First-principles data

Formula; Space group; Functional; Result
ScMnP; Pnma; r2SCAN; "field gradient Vzz (Sc) -1.30 ×10²¹ V/m²; field gradient's asymmetry (Sc) 0.33; quadrupole coupling size (Sc) 6.90 MHz; highest NQR line (Sc) 1.46 MHz; field gradient Vzz (Mn) 1.38 ×10²¹ V/m²; field gradient's asymmetry (Mn) 0.68"
K4ThPu3Se8; R-3m; r2SCAN+rVV10; "site moments (Th) 0.05 μB; site moments (Pu) 5.05 μB"
RbAcTe2O8; C2/m; r2SCAN; "field gradient Vzz (Rb) 4.94 ×10²¹ V/m²; field gradient's asymmetry (Rb) 0.30; quadrupole coupling size (Rb) 16.0 MHz; highest NQR line (Rb) 8.10 MHz; field gradient Vzz (Ac) 23.6 ×10²¹ V/m²; field gradient's asymmetry (Ac) 0.35"
Ag2Zr3OF12; R-3m; r2SCAN; "energy above hull 0.0 meV/atom; cohesive energy 5.42 eV/atom; density 5.34 g/cm³"
Tb2ErN3; P-3m1; r2SCAN; volume 14.6 Å³ per atom
AgRuO4F; C2/m; r2SCAN shifted to the HSE06 gap; "computed onset above band gap 0.04 eV; onset of direct absorption at 10 per μm 0.85 eV; direct absorption at 589 nm 24 per μm; efficiency of an ideal solar cell 0.5 μm thick by direct absorption 16.2 %"
V3Au; Cmmm; r2SCAN; "permittivity at 633 nm (ε1) -2.7; permittivity at 633 nm (ε2) 27"
FeNiP; I-4m2; r2SCAN; "electrons per atom (filled shells, Fe 3d) 6.8; band centre from the Fermi level (filled shells, Fe 3d) -2.58 eV; electrons per atom (filled shells, Ni 3d) 8.8; band centre from the Fermi level (filled shells, Ni 3d) -2.36 eV; electrons per atom (filled shells, P 3p) 3.9; band centre from the Fermi level (filled shells, P 3p) -5.48 eV"
Na2CePmS4; P2/m; r2SCAN; "nearest neighbours (Pm–S) 2.83 Å; nearest neighbours (Ce–S) 2.86 Å; nearest neighbours (Na–S) 2.95 Å"
CoAl3; Pnma; r2SCAN; "electrons per atom (filled shells, Co 3d) 8.1; band centre from the Fermi level (filled shells, Co 3d) -2.06 eV; electrons per atom (filled shells, Al 3p) 2.2; band centre from the Fermi level (filled shells, Al 3p) -4.25 eV"
Y3ScS6; R-3; r2SCAN; "electron density of states mass 6.9 m_e; effective density of conduction states at 300 K 4.6e+20 per cm³; distance to the next conduction band 0.00 eV; hole mass 1.2 m_e; hole density of states mass 1.9 m_e; effective density of valence states at 300 K 6.7e+19 per cm³"
Au8Ga2Si; C2/m; r2SCAN; "field gradient Vzz (Ga) -3.30 ×10²¹ V/m²; field gradient's asymmetry (Ga) 0.39; quadrupole coupling size (Ga) 13.6 MHz; highest NQR line (Ga) 7.00 MHz; field gradient Vzz (Si) 2.52 ×10²¹ V/m²; field gradient's asymmetry (Si) 0.67"
Ag2HgI4 (silver tetraiodomercurate); P-42m; r2SCAN+rVV10; bulk modulus 20 GPa
La3GaSe6; Cmc2_1; r2SCAN+rVV10; "hole mass (along c) 0.65 m_e; hole mass (along a) 3.9 m_e; hole mass (along b) 6.4 m_e"
La2RhCu3As4; P-4m2; r2SCAN; resistivity times mean free path along worst axis 26.5 ×10⁻¹⁶ Ω m²
CsTaBr6 (cesium hexabromotantalate(V)); F-43m; r2SCAN+rVV10 shifted to the HSE06 gap; "onset of direct absorption at 10 per μm 3.33 eV; direct absorption at 589 nm 0.00 per μm; efficiency of an ideal solar cell 0.5 μm thick by direct absorption 4.5 %"
Co3PdAl4; P4/mmm; r2SCAN; resistivity times mean free path along worst axis 20.1 ×10⁻¹⁶ Ω m²
CaMnAl9; P63/mmc; r2SCAN; "nearest neighbours (Mn–Al) 2.47 Å; nearest neighbours (Ca–Al) 3.27 Å"
HgMnAl4Se8; P-4; r2SCAN+rVV10; mean electron mass 0.25 electron masses
Mn(SO4)F; C2/c; HSE06; computed least direct gap 1.76 eV
KDyVCl6; P-31c; r2SCAN+U+rVV10; "quadrupole coupling size (V) 0.200 MHz; highest NQR line (V) 0.043 MHz; field gradient Vzz (Cl) -5.07 ×10²¹ V/m²; field gradient's asymmetry (Cl) 0.67; quadrupole coupling size (Cl) 10.0 MHz; highest NQR line (Cl) 5.37 MHz"
BaZr2F11; Ibam; r2SCAN; "electrons per atom (filled shells, Ba 5p) 5.9; band centre from the Fermi level (filled shells, Ba 5p) -7.83 eV; electrons per atom (filled shells, Zr 4d) 1.4; band centre from the Fermi level (filled shells, Zr 4d) -2.64 eV; electrons per atom (filled shells, F 2p) 5.6; band centre from the Fermi level (filled shells, F 2p) -1.40 eV"
Sc2IrCu; P4/mmm; r2SCAN; "quadrupole coupling size (Cu) 5.94 MHz; highest NQR line (Cu) 2.97 MHz"
ZnAs; Imm2; r2SCAN; "quadrupole coupling size (As) 190 MHz; highest NQR line (As) 95.3 MHz"
FeNi3Al; C2/m; r2SCAN; "field gradient Vzz (Fe) 2.99 ×10²¹ V/m²; field gradient's asymmetry (Fe) 0.61; field gradient Vzz (Al) 0.04 ×10²¹ V/m²; field gradient's asymmetry (Al) 0.17; quadrupole coupling size (Al) 0.156 MHz; highest NQR line (Al) 0.047 MHz"
Au9InSn2; P-1; r2SCAN; states at the Fermi level 0.29 per eV per atom
Mg2Ga6Ge; Immm; r2SCAN; "electrons per atom (filled shells, Ge 4p) 2.9; band centre from the Fermi level (filled shells, Ge 4p) -3.62 eV"
La4MnZn; C2/m; r2SCAN; "mean Bader charge (La) 0.62 e; mean Bader charge (Mn) -0.94 e; mean Bader charge (Zn) -1.56 e"
C17H17N3O2; Pc; r2SCAN+rVV10; "electron density of states mass 6.2 m_e; effective density of conduction states at 300 K 3.9e+20 per cm³; distance to the next conduction band 0.13 eV; hole mass 7.5 m_e; hole density of states mass 10 m_e; effective density of valence states at 300 K 8.3e+20 per cm³"
C10H10Br2Cu2N2; P-1; r2SCAN+rVV10; "elastic constant (C44) 13.7 GPa; elastic constant (C55) 4.4 GPa; elastic constant (C66) 7.0 GPa; elastic constant (C14) -1.2 GPa; elastic constant (C15) 1.1 GPa; elastic constant (C16) 1.2 GPa"
BaAu8Bi3; P3m1; r2SCAN; "plasma frequency 2.84 eV; rms Fermi velocity 5.51 ×10⁵ m/s; resistivity times mean free path 35.5 ×10⁻¹⁶ Ω m²; lowest plasma frequency 2.54 eV; highest plasma frequency 2.98 eV; resistivity times mean free path along best axis 32.6 ×10⁻¹⁶ Ω m²"
Y4RhGa; C2/c; r2SCAN; "log moment slope with log volume 3.52; hydrostatic bulk modulus 51.9 GPa"